Calculated properties

Compound  Symmetry  Theory  Superconducting critical temperature T_c (isotropic Migdal–Eliashberg, r2SCAN) [K]
Sc3Ti5N8  R-3m  isotropic Eliashberg theory in r2SCAN  3.7